* Mg2GaSbN4 (Pc): r2SCAN+rVV10 B<sub>0</sub> 145 GPa
* yttrium monosilicide(010) slab (Cmcm): r2SCAN+rVV10 E<sub>surf</sub> 0.95 J/m^2